Q: What does PBE give for Mo3IrPt2Si3 (P3m1)?
A: The formation energy is -0.18 eV per atom.

Task: estimate the PBEsol result for antiperovskite InTi3C (remark: without LO-TO splitting).
Answer: top zone-centre optical mode 667 cm⁻¹